According to GLLB-SC, Ti3SiO8 (Pm) has a calculated direct gap E_g,dir of 5.124 eV.